1. VSnSb in Fddd: r2SCAN (remark: metallic, and in good metals electrons carry most of the heat) bulk over shear modulus 0.98, longitudinal sound speed 4.64 km/s, transverse sound speed 3.05 km/s, mean sound speed 3.34 km/s, Debye temperature 364 K, minimum lattice thermal conductivity 0.80 W/(m K)
2. Y6P5 in C2/m: r2SCAN (remark: metallic, and in good metals electrons carry most of the heat) bulk over shear modulus 1.42, longitudinal sound speed 5.98 km/s, transverse sound speed 3.61 km/s, mean sound speed 3.99 km/s, Debye temperature 409 K, minimum lattice thermal conductivity 0.87 W/(m K)
3. spinel Lu₂CdS₄: r2SCAN bulk over shear modulus 2.73, longitudinal sound speed 4.29 km/s, transverse sound speed 2.12 km/s, mean sound speed 2.38 km/s, Debye temperature 246 K, minimum lattice thermal conductivity 0.57 W/(m K)
4. NbVAu in P1̄: r2SCAN (remark: metallic, and in good metals electrons carry most of the heat) bulk over shear modulus 3.21, longitudinal sound speed 4.37 km/s, transverse sound speed 2.05 km/s, mean sound speed 2.31 km/s, Debye temperature 271 K, minimum lattice thermal conductivity 0.73 W/(m K)
5. Rb₂RuCl₄F₂ in C2/m: r2SCAN+rVV10 bulk over shear modulus 1.84, longitudinal sound speed 2.85 km/s, transverse sound speed 1.60 km/s, mean sound speed 1.78 km/s, Debye temperature 183 K, minimum lattice thermal conductivity 0.40 W/(m K)
6. Ta₂Fe in I4/mmm: r2SCAN (remark: metallic, and in good metals electrons carry most of the heat) bulk over shear modulus 2.45, longitudinal sound speed 4.67 km/s, transverse sound speed 2.40 km/s, mean sound speed 2.69 km/s, Debye temperature 320 K, minimum lattice thermal conductivity 0.84 W/(m K)
7. Y₂PtCu in Pmn2₁: r2SCAN (remark: metallic, and in good metals electrons carry most of the heat) bulk over shear modulus 3.05, longitudinal sound speed 4.00 km/s, transverse sound speed 1.91 km/s, mean sound speed 2.15 km/s, Debye temperature 229 K, minimum lattice thermal conductivity 0.56 W/(m K)
8. LaIrF₆ in Fm3̄m: r2SCAN bulk over shear modulus 3.18, longitudinal sound speed 5.13 km/s, transverse sound speed 2.41 km/s, mean sound speed 2.72 km/s, Debye temperature 297 K, minimum lattice thermal conductivity 0.75 W/(m K)
9. Ti₂FePt in P4/mmm: r2SCAN (remark: metallic, and in good metals electrons carry most of the heat) bulk over shear modulus 2.93, longitudinal sound speed 4.98 km/s, transverse sound speed 2.41 km/s, mean sound speed 2.71 km/s, Debye temperature 330 K, minimum lattice thermal conductivity 0.91 W/(m K)
10. Sc₄IrCu₃ in R3̄m: r2SCAN (remark: metallic, and in good metals electrons carry most of the heat) bulk over shear modulus 2.44, longitudinal sound speed 5.00 km/s, transverse sound speed 2.57 km/s, mean sound speed 2.88 km/s, Debye temperature 335 K, minimum lattice thermal conductivity 0.86 W/(m K)
11. Pd₅GeBi in P4/mmm: r2SCAN (remark: metallic, and in good metals electrons carry most of the heat) bulk over shear modulus 3.76, longitudinal sound speed 4.16 km/s, transverse sound speed 1.84 km/s, mean sound speed 2.08 km/s, Debye temperature 242 K, minimum lattice thermal conductivity 0.66 W/(m K)
12. CeNiAl in P6̄2m: r2SCAN (remark: metallic, and in good metals electrons carry most of the heat) bulk over shear modulus 2.29, longitudinal sound speed 4.74 km/s, transverse sound speed 2.49 km/s, mean sound speed 2.78 km/s, Debye temperature 315 K, minimum lattice thermal conductivity 0.78 W/(m K)
13. LaPtCu in P6₃/mmc: r2SCAN (remark: metallic, and in good metals electrons carry most of the heat) bulk over shear modulus 5.42, longitudinal sound speed 3.42 km/s, transverse sound speed 1.31 km/s, mean sound speed 1.49 km/s, Debye temperature 159 K, minimum lattice thermal conductivity 0.43 W/(m K)
14. Sr₂Mg₂Ga in C2/c: r2SCAN (remark: metallic, and in good metals electrons carry most of the heat) bulk over shear modulus 1.70, longitudinal sound speed 3.96 km/s, transverse sound speed 2.27 km/s, mean sound speed 2.53 km/s, Debye temperature 239 K, minimum lattice thermal conductivity 0.48 W/(m K)
15. LaIrCuGa₂ in P4/nmm: r2SCAN (remark: metallic, and in good metals electrons carry most of the heat) bulk over shear modulus 2.10, longitudinal sound speed 4.28 km/s, transverse sound speed 2.31 km/s, mean sound speed 2.58 km/s, Debye temperature 290 K, minimum lattice thermal conductivity 0.71 W/(m K)
16. Mg₅(BO₃)₃F in Pnma: r2SCAN bulk over shear modulus 1.58, longitudinal sound speed 8.86 km/s, transverse sound speed 5.20 km/s, mean sound speed 5.76 km/s, Debye temperature 814 K, minimum lattice thermal conductivity 2.4 W/(m K)
17. C₈H₁₂CdN₈O₄ in P2₁/c: r2SCAN+rVV10 bulk over shear modulus 2.40, longitudinal sound speed 4.26 km/s, transverse sound speed 2.21 km/s, mean sound speed 2.47 km/s, Debye temperature 347 K, minimum lattice thermal conductivity 1.1 W/(m K)
18. Fe₅Sn in C2/m: r2SCAN (remark: metallic, and in good metals electrons carry most of the heat) bulk over shear modulus 2.02, longitudinal sound speed 5.49 km/s, transverse sound speed 3.00 km/s, mean sound speed 3.34 km/s, Debye temperature 422 K, minimum lattice thermal conductivity 1.1 W/(m K)
19. Nd₂Tl in P6₃/mmc: r2SCAN (remark: metallic, and in good metals electrons carry most of the heat) bulk over shear modulus 2.37, longitudinal sound speed 2.98 km/s, transverse sound speed 1.55 km/s, mean sound speed 1.73 km/s, Debye temperature 164 K, minimum lattice thermal conductivity 0.34 W/(m K)
20. Co6AlGe in P4/mmm: r2SCAN (remark: metallic, and in good metals electrons carry most of the heat) bulk over shear modulus 2.37, longitudinal sound speed 5.57 km/s, transverse sound speed 2.89 km/s, mean sound speed 3.24 km/s, Debye temperature 426 K, minimum lattice thermal conductivity 1.2 W/(m K)
21. CaAgAu in C2/m: r2SCAN (remark: metallic, and in good metals electrons carry most of the heat) bulk over shear modulus 4.49, longitudinal sound speed 3.19 km/s, transverse sound speed 1.32 km/s, mean sound speed 1.50 km/s, Debye temperature 158 K, minimum lattice thermal conductivity 0.41 W/(m K)
22. Ba2InTeO6 in Fm-3m: r2SCAN (remark: metallic, and in good metals electrons carry most of the heat) bulk over shear modulus 1.77, longitudinal sound speed 5.93 km/s, transverse sound speed 3.36 km/s, mean sound speed 3.74 km/s, Debye temperature 453 K, minimum lattice thermal conductivity 1.2 W/(m K)
23. LaRh₆Sn₃Si in P6̄m2: r2SCAN (remark: metallic, and in good metals electrons carry most of the heat) bulk over shear modulus 2.38, longitudinal sound speed 5.14 km/s, transverse sound speed 2.67 km/s, mean sound speed 2.99 km/s, Debye temperature 343 K, minimum lattice thermal conductivity 0.87 W/(m K)
24. CaYPd5Si2 in P4/mmm: r2SCAN (remark: metallic, and in good metals electrons carry most of the heat) bulk over shear modulus 2.64, longitudinal sound speed 4.84 km/s, transverse sound speed 2.43 km/s, mean sound speed 2.72 km/s, Debye temperature 315 K, minimum lattice thermal conductivity 0.81 W/(m K)